DFT results

1. La₃NPBi (P2₁/m, monoclinic), neutral La vacancy defect (Vac_La) (5-fold site), 24 atoms/cell: r²SCAN+SOC near-Fermi-level density of states (DOS, window half-width ≈ 0.4 eV) 0.432 states/eV per atom
2. TiWNiCu (P4mm): LDA (remark: doubtful: the average over energy may be far from the value at the Fermi level itself, and can even change the other way) near-Fermi-level density of states (DOS, window half-width ≈ 0.4 eV) 0.928 states/eV per atom
3. Au4GaSnSb2 (I4/mmm): LDA near-Fermi-level density of states (DOS, window half-width ≈ 0.4 eV) 0.450 states/eV per atom
4. TaCo₃Al₂ (P4/mmm, tetragonal): vdW-DF (remark: doubtful: the average over energy may be far from the value at the Fermi level itself, and can even change the other way) near-Fermi-level density of states (DOS, window half-width ≈ 0.4 eV) 0.575 states/eV per atom
5. WHf₂S₆ (P-31m, trigonal): LDA near-Fermi-level density of states (DOS, window half-width ≈ 0.4 eV) 0.536 states/eV per atom
6. Nb₃Bi (Pm-3n, cubic): PBEsol near-Fermi-level density of states (DOS, window half-width ≈ 0.4 eV) 0.660 states/eV per atom
7. Ga₄NP₂Sb (P3m1, trigonal), neutral Ga vacancy defect (Vac_Ga) (next to 3 P), 32 atoms/cell: PBEsol near-Fermi-level density of states (DOS, window half-width ≈ 0.4 eV) 0.153 states/eV per atom
8. Mg₄Zn₃ (P6/mmm, hexagonal), neutral He in an interstitial position (Heᵢ), 42 atoms/cell: PBEsol near-Fermi-level density of states (DOS, window half-width ≈ 0.4 eV) 0.314 states/eV per atom